| crystal | symmetry | method | result |
|---|---|---|---|
| TlCoScF6 | C2/m | hybrid DFT (HSE06) | sizes of the largest moments within atomic spheres (Co) 2.63 μB |
| orthorhombic In3 Pt2 Sc1 Ti2 | #38 | DFT (r2SCAN) | bulk modulus 122 GPa |